Calculated properties

Task: estimate the r²SCAN+rVV10 result for GeLa2NSr (P4/mmm) (remark: metallic, and in good metals electrons carry most of the heat).
Answer: bulk over shear modulus 1.58, longitudinal sound speed 4.67 km/s, transverse sound speed 2.74 km/s, mean sound speed 3.03 km/s, Debye temperature 307 K and minimum lattice thermal conductivity 0.65 W/(m K)

Q: What does r2SCAN give for bismuth magnesium oxide (Bi4MgO8) (P-1)?
A: The bulk over shear modulus is 2.04, the longitudinal sound speed is 4.18 km/s, the transverse sound speed is 2.28 km/s, the mean sound speed is 2.54 km/s, the Debye temperature is 305 K and the minimum lattice thermal conductivity is 0.79 W/(m K).

Q: What does r2SCAN give for AsCaN (P2_1/m) (remark: metallic, and in good metals electrons carry most of the heat)?
A: The bulk over shear modulus is 1.84, the longitudinal sound speed is 5.46 km/s, the transverse sound speed is 3.06 km/s, the mean sound speed is 3.41 km/s, the Debye temperature is 385 K and the minimum lattice thermal conductivity is 0.93 W/(m K).

Task: estimate the r²SCAN+rVV10 result for EuLiPSe4 (Ama2).
Answer: bulk over shear modulus 1.76, longitudinal sound speed 3.32 km/s, transverse sound speed 1.89 km/s, mean sound speed 2.10 km/s, Debye temperature 213 K and minimum lattice thermal conductivity 0.46 W/(m K)

Task: estimate the r2SCAN result for intermetallic Hf2FePd9 (P4/mmm) (remark: metallic, and in good metals electrons carry most of the heat).
Answer: bulk over shear modulus 2.19, longitudinal sound speed 4.97 km/s, transverse sound speed 2.65 km/s, mean sound speed 2.96 km/s, Debye temperature 354 K and minimum lattice thermal conductivity 0.93 W/(m K)

Q: What does r2SCAN give for barium palladium germanide (BaPd6Ge4) (P-6m2) (remark: metallic, and in good metals electrons carry most of the heat)?
A: The bulk over shear modulus is 3.45, the longitudinal sound speed is 4.37 km/s, the transverse sound speed is 2.00 km/s, the mean sound speed is 2.25 km/s, the Debye temperature is 259 K and the minimum lattice thermal conductivity is 0.70 W/(m K).

Q: What does r2SCAN give for intermetallic Ti3Co2Al3 (P-62m) (remark: metallic, and in good metals electrons carry most of the heat)?
A: The bulk over shear modulus is 1.63, the longitudinal sound speed is 7.18 km/s, the transverse sound speed is 4.17 km/s, the mean sound speed is 4.63 km/s, the Debye temperature is 564 K and the minimum lattice thermal conductivity is 1.4 W/(m K).

Q: What does r2SCAN give for calcium magnesium titanium oxide (CaMg2Ti2O7) (Cmc2_1)?
A: The bulk over shear modulus is 1.81, the longitudinal sound speed is 8.75 km/s, the transverse sound speed is 4.93 km/s, the mean sound speed is 5.49 km/s, the Debye temperature is 743 K and the minimum lattice thermal conductivity is 2.1 W/(m K).

Task: estimate the r2SCAN result for CaYNi2Al4 (Amm2) (remark: metallic, and in good metals electrons carry most of the heat).
Answer: bulk over shear modulus 1.50, longitudinal sound speed 6.14 km/s, transverse sound speed 3.64 km/s, mean sound speed 4.03 km/s, Debye temperature 458 K and minimum lattice thermal conductivity 1.1 W/(m K)

Q: What does r²SCAN+U give for strontium iron oxide (Sr5Fe5O14) (Pmmm) (remark: metallic, and in good metals electrons carry most of the heat)?
A: The bulk over shear modulus is 1.75, the longitudinal sound speed is 7.01 km/s, the transverse sound speed is 3.99 km/s, the mean sound speed is 4.44 km/s, the Debye temperature is 577 K and the minimum lattice thermal conductivity is 1.6 W/(m K).

Task: estimate the r2SCAN result for Sr2Rh4ZnSb3 (P-4m2) (remark: metallic, and in good metals electrons carry most of the heat).
Answer: bulk over shear modulus 3.71, longitudinal sound speed 4.23 km/s, transverse sound speed 1.89 km/s, mean sound speed 2.13 km/s, Debye temperature 229 K and minimum lattice thermal conductivity 0.58 W/(m K)

Q: What does r2SCAN give for calcium lanthanum titanium oxide (CaLa2TiO6) (R-3)?
A: The bulk over shear modulus is 2.59, the longitudinal sound speed is 5.92 km/s, the transverse sound speed is 2.99 km/s, the mean sound speed is 3.35 km/s, the Debye temperature is 418 K and the minimum lattice thermal conductivity is 1.2 W/(m K).

Q: What does r2SCAN give for ordered W0.5Mo0.5 (Cm) (remark: metallic, and in good metals electrons carry most of the heat)?
A: The bulk over shear modulus is 2.06, the longitudinal sound speed is 5.76 km/s, the transverse sound speed is 3.12 km/s, the mean sound speed is 3.49 km/s, the Debye temperature is 414 K and the minimum lattice thermal conductivity is 1.1 W/(m K).

Task: estimate the r2SCAN result for ZrTi5Ru6 (Immm) (remark: metallic, and in good metals electrons carry most of the heat).
Answer: bulk over shear modulus 2.01, longitudinal sound speed 6.50 km/s, transverse sound speed 3.56 km/s, mean sound speed 3.97 km/s, Debye temperature 480 K and minimum lattice thermal conductivity 1.3 W/(m K)

Q: What does r²SCAN+rVV10 give for MgSO3·6H2O (R3)?
A: The bulk over shear modulus is 3.14, the longitudinal sound speed is 5.39 km/s, the transverse sound speed is 2.55 km/s, the mean sound speed is 2.87 km/s, the Debye temperature is 417 K and the minimum lattice thermal conductivity is 1.4 W/(m K).

Task: estimate the r2SCAN result for Ba4SrSn3O12 (Im-3m) (remark: metallic, and in good metals electrons carry most of the heat).
Answer: bulk over shear modulus 2.08, longitudinal sound speed 5.49 km/s, transverse sound speed 2.97 km/s, mean sound speed 3.32 km/s, Debye temperature 395 K and minimum lattice thermal conductivity 1.0 W/(m K)

Q: What does r2SCAN give for dititanium trisulfide (P-31c) (remark: metallic, and in good metals electrons carry most of the heat)?
A: The bulk over shear modulus is 1.36, the longitudinal sound speed is 6.84 km/s, the transverse sound speed is 4.17 km/s, the mean sound speed is 4.60 km/s, the Debye temperature is 526 K and the minimum lattice thermal conductivity is 1.2 W/(m K).

Task: estimate the r2SCAN result for CaYNi8C2 (P6/mmm) (remark: metallic, and in good metals electrons carry most of the heat).
Answer: bulk over shear modulus 2.78, longitudinal sound speed 5.86 km/s, transverse sound speed 2.89 km/s, mean sound speed 3.24 km/s, Debye temperature 423 K and minimum lattice thermal conductivity 1.2 W/(m K)

Q: What does r2SCAN give for praseodymium nickel silicide (PrNiSi2) (Cmcm) (remark: metallic, and in good metals electrons carry most of the heat)?
A: The bulk over shear modulus is 1.65, the longitudinal sound speed is 5.98 km/s, the transverse sound speed is 3.46 km/s, the mean sound speed is 3.84 km/s, the Debye temperature is 441 K and the minimum lattice thermal conductivity is 1.1 W/(m K).

Q: What does r2SCAN give for barium yttrium iridium oxide (Ba3YIrO6) (R-3c)?
A: The bulk over shear modulus is 2.06, the longitudinal sound speed is 4.97 km/s, the transverse sound speed is 2.70 km/s, the mean sound speed is 3.01 km/s, the Debye temperature is 355 K and the minimum lattice thermal conductivity is 0.90 W/(m K).

Task: estimate the r2SCAN result for lanthanum platinum copper silicide (La2PtCuSi4) (Amm2) (remark: metallic, and in good metals electrons carry most of the heat).
Answer: bulk over shear modulus 1.73, longitudinal sound speed 5.28 km/s, transverse sound speed 3.02 km/s, mean sound speed 3.35 km/s, Debye temperature 372 K and minimum lattice thermal conductivity 0.88 W/(m K)

Task: estimate the r2SCAN result for BaAg6Al4 (P-6m2) (remark: metallic, and in good metals electrons carry most of the heat).
Answer: bulk over shear modulus 2.75, longitudinal sound speed 4.05 km/s, transverse sound speed 2.00 km/s, mean sound speed 2.25 km/s, Debye temperature 248 K and minimum lattice thermal conductivity 0.61 W/(m K)

Task: estimate the r2SCAN result for rhombohedral Fe17N3Y2 (remark: metallic, and in good metals electrons carry most of the heat).
Answer: bulk over shear modulus 1.76, longitudinal sound speed 6.20 km/s, transverse sound speed 3.53 km/s, mean sound speed 3.92 km/s, Debye temperature 503 K and minimum lattice thermal conductivity 1.4 W/(m K)

Q: What does r²SCAN+U give for Na2Fe(SO4)2·2H2O (P2_1/c)?
A: The bulk over shear modulus is 2.11, the longitudinal sound speed is 5.17 km/s, the transverse sound speed is 2.79 km/s, the mean sound speed is 3.11 km/s, the Debye temperature is 428 K and the minimum lattice thermal conductivity is 1.3 W/(m K).

Q: What does r2SCAN give for calcium copper gold arsenide (Ca2CuAuAs2) (P-6m2) (remark: metallic, and in good metals electrons carry most of the heat)?
A: The bulk over shear modulus is 1.80, the longitudinal sound speed is 4.34 km/s, the transverse sound speed is 2.45 km/s, the mean sound speed is 2.73 km/s, the Debye temperature is 293 K and the minimum lattice thermal conductivity is 0.67 W/(m K).

Task: estimate the r2SCAN result for palladium antimonide (Pd5Sb) (Cmmm) (remark: metallic, and in good metals electrons carry most of the heat).
Answer: bulk over shear modulus 3.98, longitudinal sound speed 4.44 km/s, transverse sound speed 1.92 km/s, mean sound speed 2.17 km/s, Debye temperature 258 K and minimum lattice thermal conductivity 0.73 W/(m K)

Q: What does r2SCAN give for Ba2Ca2Mg15 (R-3m) (remark: metallic, and in good metals electrons carry most of the heat)?
A: The bulk over shear modulus is 1.51, the longitudinal sound speed is 4.99 km/s, the transverse sound speed is 2.96 km/s, the mean sound speed is 3.27 km/s, the Debye temperature is 319 K and the minimum lattice thermal conductivity is 0.65 W/(m K).

Task: estimate the r2SCAN result for intermetallic Sc3Mg3Zn2 (R3m) (remark: metallic, and in good metals electrons carry most of the heat).
Answer: bulk over shear modulus 1.66, longitudinal sound speed 5.54 km/s, transverse sound speed 3.20 km/s, mean sound speed 3.56 km/s, Debye temperature 389 K and minimum lattice thermal conductivity 0.90 W/(m K)

Q: What does r²SCAN+rVV10 give for palladium vanadium sulfide (PdV2S6) (C2/m) (remark: metallic, and in good metals electrons carry most of the heat)?
A: The bulk over shear modulus is 1.77, the longitudinal sound speed is 4.52 km/s, the transverse sound speed is 2.57 km/s, the mean sound speed is 2.86 km/s, the Debye temperature is 327 K and the minimum lattice thermal conductivity is 0.80 W/(m K).

Q: What does r2SCAN give for intermetallic Ni2PtSn4 (R-3m) (remark: metallic, and in good metals electrons carry most of the heat)?
A: The bulk over shear modulus is 2.23, the longitudinal sound speed is 4.36 km/s, the transverse sound speed is 2.31 km/s, the mean sound speed is 2.58 km/s, the Debye temperature is 288 K and the minimum lattice thermal conductivity is 0.70 W/(m K).

Task: estimate the r2SCAN result for intermetallic Sc3MgAu4 (R-3m) (remark: metallic, and in good metals electrons carry most of the heat).
Answer: bulk over shear modulus 2.60, longitudinal sound speed 3.94 km/s, transverse sound speed 1.99 km/s, mean sound speed 2.23 km/s, Debye temperature 249 K and minimum lattice thermal conductivity 0.62 W/(m K)

Q: What does r2SCAN give for F8TeZn2 (C2/m)?
A: The bulk over shear modulus is 3.11, the longitudinal sound speed is 4.63 km/s, the transverse sound speed is 2.20 km/s, the mean sound speed is 2.47 km/s, the Debye temperature is 312 K and the minimum lattice thermal conductivity is 0.90 W/(m K).